DFT results

## In3AlO6 (P-6m2), +0.8% uniaxial strain along [11-20]
DFT-PBEsol results
volume: 12 Å³ per atom

## Pb5Se4Te (C2/m)
BLYP results
volume: 33 Å³ per atom

## SrSnSSe (P4/mmm)
PET-MAD-S 1.6 (machine-learned potential) results
volume: 28 Å³ per atom

## MnCoZn4 (P4/mmm)
hybrid DFT (HSE06) results
remark: doubtful
volume: 14 Å³ per atom

## InTi2Mo (P4/mmm)
PET-OMat-S (machine-learned potential) results
volume: 18 Å³ per atom

## cesium tetrachlorozincate (I4/mmm)
r2SCAN+D3(BJ)-ATM results
volume: 31 Å³ per atom

## CsLi2CeCl6 (R-3)
DFT (r2SCAN) results
volume: 33 Å³ per atom

## HfZrCS (R3m)
DFT-PBEsol results
volume: 15 Å³ per atom

## Cd4Se2STe (Pm)
DFT (LDA) results
volume: 27 Å³ per atom

## YPdHgGe2 (F222)
DFT (r2SCAN) results
volume: 20 Å³ per atom

## Cd2GeSiBi4 (I-4), 3 GPa
HISS results
volume: 32 Å³ per atom

## vacancy-ordered double perovskite cesium zirconium bromide
PET-OMat-S+D3(BJ) (machine-learned potential) results
volume: 36 Å³ per atom

## CdGeN2 (I-42d)
hybrid DFT (HSE06) results
volume: 13 Å³ per atom

## Rb2YScS4 (P2/m)
r2SCAN+D3(BJ)-ATM results
volume: 26 Å³ per atom

## TiPtAg (I4mm)
hybrid DFT (HSE06) results
volume: 16 Å³ per atom

## Al2Se2Te (I4_1md), 8 GPa
DFT-PBEsol results
volume: 23 Å³ per atom